Calculations on tetragonal YZrCo2(110) in P4/mmm, #123 (film thickness 9.0 Å) with LDA yield a workfunction of 3.78 eV.
With r²SCAN, we obtain for Fe incorporated on the Cu sublattice in orthorhombic CoAg2Cu in Pmm2, #25 (1-in-8 replacement) (remark: doubtful: the cells may be in different spin or electronic states, so their differences needn't come from the stated change) a unit-cell parameter a of 2.733 Å, a length of lattice vector b of 4.461 Å, a lattice constant c of 4.824 Å, a mean distance between the dopant and its 12 nearest neighbours of 2.730 Å and a ΔV/V (per-atom volumes) of 1.003 %.
With PBEsol+DMFT, we obtain for trigonal Mn2SnF6(11-20) in P-31m, #162 (film thickness 11.1 Å) a calculated band gap of 5.43 eV.
With PET-OMAD-S (machine-learned potential), we obtain for WMo2Al in P42/mmc an atomic volume of 15.0 Å^3/atom.
With MS-B86bl, we obtain for Pd incorporated on the Ni sublattice (site 2 of 3) in tetragonal Mn2Pt3Ni5 in P4/mmm, #123 (10% Pd-doped) an electronic density of states near the Fermi level (within about 0.4 eV) of 0.909 states/eV per atom, a spin polarization near the Fermi level of -20.95 %, a net magnetic moment of the simulation cell (spin only) of 23.82 Bohr magnetons and a largest local magnetic moment (spin contribution) of 3.691 Bohr magnetons.
With MS1, we obtain for tetragonal LaAu2GaSn(100) in P4/nmm, #129 (film thickness 9.1 Å) an electronic density of states near the Fermi level (within about 0.2 eV) of 0.578 states/eV per atom.
With PET-MAD-S 1.6 (machine-learned potential), we obtain for Ba2IrRhSb2F2 in P-4m2 a mixing energy relative to BaRhSbF and BaIrSbF in the P4/nmm structure of -3.901 meV per atom.
Calculations on tetragonal Ag3Sn in I4/mmm, #139 with r2SCAN+D3(BJ)-ATM yield an electronic density of states near the Fermi level (within about 0.2 eV) of 0.270 states/eV per atom and an average band velocity magnitude at EF of 9.697 10⁵ m/s.
With HISS+SOC, we obtain for orthorhombic AgPSe in Pnma, #62 (remark: doubtful) a calculated lowest direct band-gap energy E_dir of 0.399 eV.
Calculations on the (110) surface of Sc4ZrRu5 in P4/mmm (9.0 Å film) with HISS yield a calculated band gap of 0.00 eV.
Calculations on Pb incorporated on the Al sublattice in cubic Laves phase lanthanum dialuminide in Fd-3m, #227 (1-in-32 replacement) with GGA-PBEsol yield an electronic density of states near the Fermi level (within about 0.4 eV) of 0.582 states/eV per atom.
Calculations on Sr substituting for Rb in vacancy-ordered double perovskite Rb2PtCl6 in Fm-3m (1 in 8) with r²SCAN yield a unit-cell parameter a of 9.877 Å, a mean distance between the dopant and its 12 nearest neighbours of 3.343 Å and a ΔV/V (per-atom volumes) of -3.242 %.
Calculations on Ge substituting for V in scheelite-type YVO4 in I41/a (1 in 4) with r²SCAN yield a net magnetic moment of the simulation cell (spin only) of 1 Bohr magnetons and a largest local magnetic moment (spin contribution) of 0.144 Bohr magnetons.
Calculations on tetragonal Ba8Mg in I4/mmm, #139 with PET-MAD-S 1.6 (machine-learned potential) yield a C44 of 9.79 GPa, a Poisson's ratio (Voigt–Reuss–Hill average) of 0.247, a longitudinal sound velocity vl (polycrystalline) of 2.214 km s⁻¹, a transverse sound velocity vt of the polycrystalline aggregate of 1.284 km s⁻¹ and a Debye temperature from elastic constants of 109.8 K.
Calculations on tetragonal Hf2PdCu2(100) in P4/mbm, #127 (film thickness 10.2 Å) with GGA-PBEsol yield an electronic density of states near the Fermi level (within about 0.2 eV) of 0.792 states/eV per atom.
Calculations on trigonal PdNi3GeSi(11-20) in P3m1, #156 (film thickness 5.9 Å) with r²SCAN yield a workfunction of 4.80 eV.
Calculations on monoclinic Nb4Pd3PtGe4 in Pm, #6 with PET-OMat-S (machine-learned potential) yield an incompressibility of 181 GPa.
Calculations on Pd incorporated on the Au sublattice in monoclinic Zr2AuAl2 in C2/m, #12 (8.33% Pd-doped) with r²SCAN yield a unit-cell parameter a of 10.28 Å, a length of lattice vector b of 4.213 Å, a lattice constant c of 9.891 Å, a mean distance between the dopant and its 4 nearest neighbours of 2.498 Å and a ΔV/V (per-atom volumes) of -0.161 %.
With GGA-PBEsol, we obtain for a (110) film of MnFe3PtPd (about 8 Å thick (on the ordered crystal's own axes), with Cr for the outermost Mn) (remark: doubtful) an electronic density of states near the Fermi level (within about 0.2 eV) of 0.951 states/eV per atom, a spin polarization near the Fermi level of -37.53 % and a largest local magnetic moment (spin contribution) of 2.906 Bohr magnetons.
With MACE-MPA-0 (machine-learned potential), we obtain for tetragonal CaRhPtGa2(100) in P4/nmm, #129 (film thickness 4.2 Å) a γ_surf of 1.03 J/m^2.
With optB88-vdW, we obtain for the (110) surface of Ti4CuGa5 in P4/m (13.1 Å film) (remark: doubtful: it includes the strain energy of another functional's geometry) a γ_surf of 2.04 J/m^2.
Calculations on a neutral vacant F site in trigonal potassium hexafluoropalladate(IV) in P-3m1, #164 (27 atoms per supercell) with LDA yield a net magnetic moment of the simulation cell (spin only) of 1 Bohr magnetons and a largest local magnetic moment (spin contribution) of 0.465 Bohr magnetons.
Calculations on the (10-10) surface of La2Cu3Al in P63/mmc (14.4 Å film) with r2SCAN+SOC yield a workfunction of 2.27 eV.
Calculations on NaYSSe in R3m with MACE-MPA-0 (machine-learned potential) yield a ΔEf of -1.79 eV per atom.